Calculated properties

## Zr2Se3S3, sheet
DFT-r2SCAN results
remark: doubtful
E_vac − E_CBM: 5.11 eV

## S1 Se1 Zr1, two-dimensional crystal
PBE+SOC results
E_vac − E_CBM: 5.29 eV

## InGaTe2, sheet
HSE06@PBE results
remark: doubtful
E_vac − E_CBM: 3.67 eV

## Ga2SeS, sheet, -1% biaxial strain in its plane
DFT-r2SCAN results
remark: doubtful
E_vac − E_CBM: 3.68 eV

## molybdenum diselenide, two-dimensional crystal
DFT-PBEsol results
E_vac − E_CBM: 3.80 eV

## Ba1 F8 Pb1 Sn2, two-dimensional crystal
DFT-PBE results
E_vac − E_CBM: 1.67 eV

## Bi2 Se1 Te2, two-dimensional crystal, -0.8% in-plane biaxial strain
SCAN results
E_vac − E_CBM: 4.36 eV

## CdTeMoO6, sheet, +1% biaxial strain in its plane
DFT (LDA) results
E_vac − E_CBM: 4.92 eV

## Lu1 S2 Se2 Ta1, two-dimensional crystal, +1% in-plane biaxial strain
rSCAN results
remark: doubtful
E_vac − E_CBM: 5.87 eV

## tin monoxide, two-dimensional crystal
DFT-PBEsol results
E_vac − E_CBM: 2.52 eV

## Ag1 Bi1 P2 Se6, two-dimensional crystal
revPBE+D3(BJ) results
remark: doubtful
E_vac − E_CBM: 4.21 eV

## Mg1 S2 Sn1, two-dimensional crystal, uniaxial ε = +2% along the shortest lattice translation
DFT-r2SCAN results
remark: doubtful
E_vac − E_CBM: 4.47 eV

## germanium monosulfide, two-dimensional crystal, -0.5% in-plane biaxial strain
HSE06@PBE results
E_vac − E_CBM: 3.11 eV

## ordered TiS1.5Se0.5, two-dimensional crystal, uniaxial ε = +1% along the shortest lattice translation
DFT-PBE results
remark: doubtful
E_vac − E_CBM: 5.91 eV

## ordered AlTe0.25Se0.5S0.25, two-dimensional crystal, +4% in-plane uniaxial strain perpendicular to the shortest lattice vector
PBE0@PBE results
remark: doubtful
E_vac − E_CBM: 3.34 eV

## ordered WS1.5Se0.5, two-dimensional crystal, +1% in-plane uniaxial strain perpendicular to the shortest lattice vector
DFT-r2SCAN results
remark: doubtful
E_vac − E_CBM: 3.58 eV

## Cl1 Ge2 N1, two-dimensional crystal
PW91 results
E_vac − E_CBM: 4.08 eV

## tungsten ditelluride, two-dimensional crystal, uniaxial ε = -3% along the shortest lattice translation
DFT-PBEsol results
E_vac − E_CBM: 3.53 eV

## aluminum monoselenide, two-dimensional crystal, uniaxial ε = -0.75% along the shortest lattice translation
DFT (LDA) results
E_vac − E_CBM: 3.56 eV

## Mo1 S1 Se1, two-dimensional crystal, -0.8% in-plane uniaxial strain perpendicular to the shortest lattice vector
DFT-PBE results
remark: doubtful
E_vac − E_CBM: 4.44 eV

## SnGeSSe, sheet, -1% uniaxial strain along a shortest lattice vector
DFT-PBEsol results
E_vac − E_CBM: 3.87 eV

## molybdenum ditelluride, two-dimensional crystal, +1% in-plane biaxial strain
DFT-HSE06 results
E_vac − E_CBM: 3.62 eV

## ordered W0.5Mo0.5STe, two-dimensional crystal, +4.8% in-plane biaxial strain
rev-vdW-DF2 results
E_vac − E_CBM: 4.51 eV

## molybdenum trioxide, two-dimensional crystal, -1.6% in-plane biaxial strain
TPSS results
E_vac − E_CBM: 6.76 eV

## Mg2PBr, sheet
DFT-PBEsol results
remark: doubtful
E_vac − E_CBM: 3.66 eV

## Ge1 Sb2 Se4, two-dimensional crystal, -2% in-plane uniaxial strain perpendicular to the shortest lattice vector
RPBE results
remark: doubtful
E_vac − E_CBM: 4.50 eV

## platinum disulfide, two-dimensional crystal
HSEsol results
E_vac − E_CBM: 4.47 eV

## BiBr3, sheet
LAK results
E_vac − E_CBM: 4.16 eV

## In4Ga2Se5S, sheet, +1.5% biaxial strain in its plane
DFT-PBEsol results
remark: doubtful
E_vac − E_CBM: 4.47 eV

## SnSe2, sheet, on the lattice of SnS2
DFT-HSE06 results
E_vac − E_CBM: 4.93 eV

## ordered Mg0.5Zn0.5Cl2, two-dimensional crystal
DFT-HSE06 results
E_vac − E_CBM: 2.57 eV

## WMoS2Se2, sheet
revPBE results
remark: doubtful
E_vac − E_CBM: 3.59 eV